Simulation summary

Formula	Space group	System	Functional	Remark	Result
Y₃Ag₂In (101) surface	P4/mmm, No. 123	13.7 Å film	DFT (r2SCAN)	-	electronic DOS in a window of about ±0.2 eV centered on the Fermi energy 0.756 states/eV per atom
Hf₂N	P3̄m1, No. 164	-	DFT (r2SCAN)	-	electronic DOS in a window of about ±0.2 eV centered on the Fermi energy 0.671 states/eV per atom; average Fermi velocity 3.483 10⁵ m/s
FeCo₄Al₅ (110) surface	P4/mmm, No. 123	8.0 Å film	DFT (LDA)	-	electronic DOS in a window of about ±0.2 eV centered on the Fermi energy 0.808 states/eV per atom; electron spin polarization in an energy window around E_F -31.76 %; maximum site-projected spin moment 1.855 Bohr magnetons
Ba₂IrO₄ (100) surface	I4/mmm, No. 139	8.0 Å film	DFT (PBEsol)	-	electronic DOS in a window of about ±0.2 eV centered on the Fermi energy 0.948 states/eV per atom
Ca₂Pd₃Sb₂ (100) surface	C2/m, No. 12	5.0 Å film	optB88-vdW	doubtful	electronic DOS in a window of about ±0.2 eV centered on the Fermi energy 0.677 states/eV per atom
Hf₂CuZn₆	P3̄m1, No. 164	-	hybrid DFT (HSE06)	-	electronic DOS in a window of about ±0.2 eV centered on the Fermi energy 0.471 states/eV per atom
Ca₃PdIn₃Ge₂ (101̄0) surface	P6̄2m, No. 189	12.6 Å film	optB88-vdW	-	electronic DOS in a window of about ±0.2 eV centered on the Fermi energy 0.517 states/eV per atom
CaSc₂In₃ (101) surface	P4/mmm, No. 123	13.6 Å film	DFT (r2SCAN)	-	electronic DOS in a window of about ±0.2 eV centered on the Fermi energy 0.643 states/eV per atom
Sc6PdSi2	P-62m	(10-10) surface, 6.3 Å film	r²SCAN+SOC	-	electronic DOS in a window of about ±0.2 eV centered on the Fermi energy 1.001 states/eV per atom
Co₃Ni (100) surface	Pmmn, No. 59	11.9 Å film	DFT (r2SCAN)	-	electronic DOS in a window of about ±0.2 eV centered on the Fermi energy 0.742 states/eV per atom; electron spin polarization in an energy window around E_F -60.08 %; maximum site-projected spin moment 1.987 Bohr magnetons
Sc₂NbZn (110) surface	P4/mmm, No. 123	4.3 Å film	HSE03	-	electronic DOS in a window of about ±0.2 eV centered on the Fermi energy 0.732 states/eV per atom
Y₃Sc₇ (110) surface	C2/m, No. 12	9.0 Å film	SG4	-	electronic DOS in a window of about ±0.2 eV centered on the Fermi energy 2.254 states/eV per atom
BaSrGe2	Pmc21	(010) surface, 12.5 Å film	hybrid DFT (HSE06)	-	electronic DOS in a window of about ±0.2 eV centered on the Fermi energy 0.567 states/eV per atom
1T-TaS₂	-	isolated sheet, 2 layers	vdW-DF-cx	-	electronic DOS in a window of about ±0.2 eV centered on the Fermi energy 0.547 states/eV per atom
Pt₅Pd (110) surface	P4/mmm, No. 123	3.9 Å film	DFT (LDA)	doubtful	electronic DOS in a window of about ±0.2 eV centered on the Fermi energy 1.736 states/eV per atom
Ni₃AuSn₆ (112̄0) surface	R3̄m, No. 166	6.4 Å film	DFT (r2SCAN)	-	electronic DOS in a window of about ±0.2 eV centered on the Fermi energy 0.568 states/eV per atom
La₃PdGe₃ (100) surface	Imm2, No. 44	10.6 Å film	r²SCAN+D3(BJ)-ATM	-	electronic DOS in a window of about ±0.2 eV centered on the Fermi energy 0.624 states/eV per atom
Ca₂Pd₆Ga (001) surface	C2/m, No. 12	5.9 Å film	DFT (r2SCAN)	-	electronic DOS in a window of about ±0.2 eV centered on the Fermi energy 0.279 states/eV per atom
CoCu₂Al₄	C2/m, No. 12	-	hybrid DFT (HSE06)	-	electronic DOS in a window of about ±0.2 eV centered on the Fermi energy 0.308 states/eV per atom
Ag₂GeTe₃	Imm2, No. 44	-	optB88-vdW	-	electronic DOS in a window of about ±0.2 eV centered on the Fermi energy 0.214 states/eV per atom
ZrPtPd₂ (001) surface	Cmcm, No. 63	6.9 Å film	SOGGA	-	electronic DOS in a window of about ±0.2 eV centered on the Fermi energy 0.451 states/eV per atom
Fe₅Pt₃Pd₂	P4/mmm, No. 123	-	DFT (PBEsol)	-	electronic DOS in a window of about ±0.2 eV centered on the Fermi energy 0.633 states/eV per atom; electron spin polarization in an energy window around E_F -44.87 %; G_VRH 104.5 GPa; E_Hill 270.4 GPa; C11 415.8 GPa; C12 82.43 GPa
HfWN	P3m1, No. 156	-	HSE12s+SOC	-	electronic DOS in a window of about ±0.2 eV centered on the Fermi energy 0.276 states/eV per atom; average Fermi velocity 7.054 10⁵ m/s
CaPtGa2	Cmcm	(001) surface, 3.5 Å film	DFT (r2SCAN)	-	electronic DOS in a window of about ±0.2 eV centered on the Fermi energy 0.620 states/eV per atom